DFT results

Calculations on GdScTe2 (R-3m) (+1.6% uniaxial strain along [1-100], other dimensions held) with PBEsol yield a net magnetic moment μ of 1.68 Bohr magnetons per atom.
With PBEsol, we obtain for PbS2 (lead(IV) sulfide) (I4/mcm) ((100) plane strained biaxially by +0.5%) a V/N of 23.0 A^3/atom.
Calculations on Ruddlesden–Popper Sr3Ir2O7 (Ccce) (uniaxially strained by -2% along [100]) with PBEsol yield a strain energy per atom of 1.807 meV per atom and a uniaxial normal stress (compression negative) of -2.228 GPa.
Calculations on TiS (titanium monosulfide) (P-6m2) with PW91 yield an average Fermi velocity of 2.167 10⁵ m/s.
Calculations on InGaSc2N4 (R3m) (-1.5% biaxial strain in the (0001) plane) with CHGNet 0.3.0 (machine-learned potential) yield a strain energy per atom of 3.719 meV per atom and a mean in-plane stress (negative in compression) of -2.845 GPa.
With PBEsol, we obtain for Fe2MnPt3Ni2 (Cmmm) a N(E) within ~0.2 eV of E_F of 0.926 states/eV per atom, a spin polarization ratio near the Fermi energy of -32.52 % and a maximum site-projected spin moment of 3.187 μB.
Calculations on VPtSi (P-62m) with PW91 (remark: not the ground state) yield a net magnetic moment μ of 0.38 Bohr magnetons per atom.
With rev-vdW-DF2, we obtain for SnZnO2 (P4mm) (at 4 GPa) a V/N of 14.5 A^3/atom.
Calculations on TaSbSe5 (I4mm) with MACE-MPA-0 (machine-learned potential) yield a V/N of 47.3 A^3/atom.
Calculations on WSSe (Cm) ((100) plane strained biaxially by -1.6%) with PBE+D3(BJ) (remark: doubtful) yield an electron effective mass m* of 0.43 m_0.
Calculations on RbLiPb2Cl6 (P4/mmm) with PET-MAD-S 1.6 (machine-learned potential) yield a lowest optical phonon frequency at Γ (imaginary shown as negative) of -165.1 cm-1.
Calculations on AlBN2 (P3m1) ((0001) plane strained biaxially by -1.2%) with HSE06 (remark: doubtful: it includes the strain energy of another functional's geometry) yield a strain energy per atom of -1.762 meV per atom.